First-principles data

## NaSiB3 [R-3m]
r2SCAN results
calculated lowest direct bandgap: 2.99 eV

## Ca3S2Br2 [R-3m]
HSE06 results
calculated lowest direct bandgap: 4.91 eV